DFT results

r2SCAN+rVV10 shifted to the HSE06 gap run on C10H18O4 in P2_1/c finished: n(0) = 1.58, electronic part of the relative permittivity (εel) = 2.50, refractive index at 589 nm = 1.59, long-wavelength birefringence = 0.042, birefringence Δn at 589 nm = 0.045, reciprocal dispersive power = 69
r2SCAN+U shifted to the HSE06 gap run on TiW3(PO4)6 in P1 finished: n(0) = 1.91, electronic part of the relative permittivity (εel) = 3.65, refractive index at 589 nm = 1.93, long-wavelength birefringence = 0.059, birefringence Δn at 589 nm = 0.142, energy at which direct absorption first reaches 1 per micrometre = 1.32 eV
r2SCAN+U+rVV10 shifted to the HSE06 gap run on rubidium vanadium chloride (Rb3VCl6) in C2/c finished: n(0) = 1.69, electronic part of the relative permittivity (εel) = 2.85, refractive index at 589 nm = 1.72, long-wavelength birefringence = 0.011, birefringence Δn at 589 nm = 0.014, reciprocal dispersive power = 31
r2SCAN+rVV10 shifted to the HSE06 gap run on thallium indium uranium chloride (TlIn2UCl8) in P2/m finished: n(0) = 2.21, electronic part of the relative permittivity (εel) = 4.88, refractive index at 589 nm = 1.96, long-wavelength birefringence = 0.380, birefringence Δn at 589 nm = 0.366, energy at which direct absorption first reaches 1 per micrometre = 1.21 eV
r2SCAN shifted to the HSE06 gap run on LuAl3C3 in P63/mmc finished: n(0) = 2.99, electronic part of the relative permittivity (εel) = 8.93, refractive index at 589 nm = 3.59, long-wavelength birefringence = 0.116, birefringence Δn at 589 nm = 0.101, energy at which direct absorption first reaches 1 per micrometre = 2.01 eV
r2SCAN shifted to the HSE06 gap run on Tl2Ni(CN)4 in P2_1/c finished: n(0) = 1.99, electronic part of the relative permittivity (εel) = 3.96, refractive index at 589 nm = 2.08, long-wavelength birefringence = 0.074, birefringence Δn at 589 nm = 0.095, reciprocal dispersive power = 14
r2SCAN+rVV10 shifted to the HSE06 gap run on C9H9NO4 in P-1 finished: n(0) = 1.74, electronic part of the relative permittivity (εel) = 3.04, refractive index at 589 nm = 1.79, long-wavelength birefringence = 0.232, birefringence Δn at 589 nm = 0.273, reciprocal dispersive power = 20
r2SCAN shifted to the HSE06 gap run on Tl2GeF6 in P-3m1 finished: n(0) = 1.72, electronic part of the relative permittivity (εel) = 2.95, refractive index at 589 nm = 1.75, long-wavelength birefringence = 0.023, birefringence Δn at 589 nm = 0.025, reciprocal dispersive power = 39
r2SCAN shifted to the HSE06 gap run on magnesium neptunium zirconium nitride (Mg3NpZr2N6) in C2/m finished: n(0) = 2.93, electronic part of the relative permittivity (εel) = 8.60, refractive index at 589 nm = 2.76, long-wavelength birefringence = 0.573, birefringence Δn at 589 nm = 0.353, energy at which direct absorption first reaches 1 per micrometre = 1.27 eV
r2SCAN shifted to the HSE06 gap run on strontium platinum neptunium oxide (SrPtNpO6) in P-31c finished: n(0) = 2.20, electronic part of the relative permittivity (εel) = 4.86, refractive index at 589 nm = 2.31, long-wavelength birefringence = 0.251, birefringence Δn at 589 nm = 0.307, reciprocal dispersive power = 14
r2SCAN+rVV10 shifted to the HSE06 gap run on C13H17NO in P21 finished: n(0) = 1.70, electronic part of the relative permittivity (εel) = 2.89, refractive index at 589 nm = 1.73, long-wavelength birefringence = 0.140, birefringence Δn at 589 nm = 0.152, reciprocal dispersive power = 31
r2SCAN shifted to the HSE06 gap run on BaCu4TiO(PO4)4 in P42_12 finished: n(0) = 1.77, electronic part of the relative permittivity (εel) = 3.13, refractive index at 589 nm = 1.80, long-wavelength birefringence = 0.009, birefringence Δn at 589 nm = 0.004, reciprocal dispersive power = 34
r2SCAN shifted to the HSE06 gap run on Ba3Sc2WO9 in P-3m1 finished: n(0) = 2.10, electronic part of the relative permittivity (εel) = 4.42, refractive index at 589 nm = 2.16, long-wavelength birefringence = 0.007, birefringence Δn at 589 nm = 0.007, reciprocal dispersive power = 27
r2SCAN shifted to the HSE06 gap run on BaP3 in C2/m finished: n(0) = 3.03, electronic part of the relative permittivity (εel) = 9.21, refractive index at 589 nm = 3.62, long-wavelength birefringence = 0.352, birefringence Δn at 589 nm = 0.490, energy at which direct absorption first reaches 1 per micrometre = 1.62 eV
r2SCAN+U+rVV10 shifted to the HSE06 gap run on CrO(PO4) in P4/n finished: n(0) = 2.07, electronic part of the relative permittivity (εel) = 4.29, refractive index at 589 nm = 2.16, long-wavelength birefringence = 0.115, birefringence Δn at 589 nm = 0.112, reciprocal dispersive power = 16
r2SCAN+rVV10 shifted to the HSE06 gap run on cesium telluride (Cs2Te) in Pnma finished: n(0) = 2.09, electronic part of the relative permittivity (εel) = 4.35, refractive index at 589 nm = 2.24, long-wavelength birefringence = 0.066, birefringence Δn at 589 nm = 0.095, energy at which direct absorption first reaches 1 per micrometre = 3.00 eV